SrCuO2 in Cmcm, Mg substituting for Cu, 1 in 8 by DFT (r2SCAN) => density of states within about 0.4 eV of the Fermi energy 0.209 states/eV per atom
Ta₂WMo₈ (001) in C2/m, monoclinic, 6.8 Å thick film by hybrid DFT (HSE06) => density of states within about 0.2 eV of the Fermi energy 0.693 states/eV per atom
Cs₆KNaS₄ in I-42m, tetragonal by hybrid DFT (HSE06) => volume per atom 41.8 Å³/atom
Ba₃RhC₃N₃ (0001) in P6₃/m, hexagonal, 8.6 Å thick film by r²SCAN+SOC (remark: doubtful: it includes the strain energy of another functional's geometry) => γ_surf 0.59 J/m2
Ge₂Si₂C in Cm, monoclinic by hybrid DFT (HSE06) => density of states within about 0.4 eV of the Fermi energy 0.016 states/eV per atom
Y₂Pt₂In (100) in P4/mbm, tetragonal, 15.4 Å thick film by WC => calculated electronic band gap 0.00 eV
TiCu₂F₈ in P-3m1, trigonal by HSE12s => calculated electronic band gap 5.94 eV
CsAgPbF₆ in P312, trigonal, neutral interstitial Li, 27-atom host supercell by DFT (r2SCAN) => max. atomic spin moment m_s 0.196 μB
BaVO₂H in P4/mmm, tetragonal, neutral O self-interstitial, 30-atom host supercell by rMS-RPBEl => density of states within about 0.4 eV of the Fermi energy 0.255 states/eV per atom, spin polarization ratio near the Fermi energy 99.92 %, total magnetization of the cell 12 μB, max. atomic spin moment m_s 1.851 μB
Nb5Cu in P4/mmm by DFT-PBEsol => lowest q = 0 optical phonon frequency ν_opt (minus sign if imaginary) 83.09 cm^-1
Zr₃TiSeTe₇ in P3m1, trigonal, neutral Ti-on-Te antisite defect (site 2 of 7), 36-atom host supercell by r²SCAN+D3(BJ) => density of states within about 0.4 eV of the Fermi energy 0.566 states/eV per atom
Ti₇C₂N₅ in C2/m, monoclinic, P-for-N substitution (site 2 of 3), 20% P doping by DFT (r2SCAN) => lattice constant a 10.25 Å, unit-cell edge length b 3.067 Å, c 9.448 Å, average bond length at the dopant site (6 nearest neighbors) 2.399 Å, ΔV_atom/V_atom 8.868 %